First-principles data

- GeHfO$_{4}$ (space group P$\bar{4}$2$_{1}$m, tetragonal), +2.4% (001) biaxial strain: PW91 electron band mass 0.40 mₑ
- ordered Cd$_{0.5}$Zn$_{0.5}$Te (space group R3m, rhombohedral), +1% (0001) biaxial strain: DFT-PBE electron band mass 0.06 mₑ
- 27R-SiC (space group R3m), +3% biaxial strain in the (0001) plane, other dimensions held: DFT-PBEsol electron band mass 0.38 mₑ; vs experiment: unstrained SiC (α, P63mc): electron mass = 0.6 m_e (averaged effective mass)
- GaAl5As6 (space group Pmm2): DFT (LDA) (remark: doubtful) electron band mass 0.34 mₑ
- chalcopyrite As$_{2}$MgSi: DFT (LDA) electron band mass 0.34 mₑ
- Al$_{2}$GaN$_{3}$ (space group C222, orthorhombic), +3% (100) biaxial strain: DFT (LDA) (remark: doubtful) electron band mass 0.27 mₑ
- TaNb2AsO10 (space group Amm2): DFT-PBE electron band mass 2.62 mₑ
- CuGaI$_{4}$ (space group I$\bar{4}$, tetragonal), +1.5% (001) biaxial strain: DFT-PBE (remark: doubtful) electron band mass 0.79 mₑ